Calculated properties

LaIrGe in I41md by r²SCAN → ħω_p 2.3 eV, square root of the mean-square Fermi velocity 0.39 ×10⁶ m/s, total density of states at E_F (spin up + spin down) 0.31 per eV per atom, electron–phonon mass-enhancement parameter λ 0.37, transport EPC parameter 0.37, phonon energy ħω where cumulative λ_tr(ω) reaches λ_tr/2 8.6 meV